{"formula": "tetragonal TaSbSe5", "sg": "I4mm, tetragonal", "xc": "SCAN", "remark": "doubtful: it includes the strain energy of another functional's geometry", "formation energy from the elements [eV atom⁻¹]": 0.1}